ordered In0.8Ga0.2Te(010) surface (Immm), 12.3 Å film by r2SCAN+SOC => vacuum work function 4.4 eV
GaIn2Mg3Ca3 (P-62m) by PBEsol => E_f -0.4 eV per atom
Ir2Al3 (P-3m1), neutral Al interstitial, 45-atom cell by LAK => mean density of states in a window of roughly ±0.4 eV centred on EF 0.442 states/eV per atom
body-centered cubic Na, neutral vacancy (VNa), 32-atom cell, from the pure elements by PBEsol => energy of formation 0.4 eV; vs experiment: Na (bcc, Im-3m): vacancy formation energy = 0.4 eV (approximate, may include vacancy clusters)
AlCoGe (P4/nmm), Sn on the Ge site (SnGe), 1 in 8 by PBEsol => ΔE_sub 0.6 eV
ZrP (R3m), As on the P site (AsP) (site 2 of 2), 1 in 14 by AM05 (remark: doubtful: it includes the strain energy of another functional's geometry) => ΔE_sub 0.8 eV
MoHfCN (P31m), Bi on the Mo site (BiMo) (3-fold site), 1 in 9 by HISS => mean density of states in a window of roughly ±0.4 eV centred on EF 0.207 states/eV per atom
YbAl2Ge2 (P-3m1), (0001) surface, 20.2 Å film by r2SCAN+SOC => surface energy γ 0.9 J m-2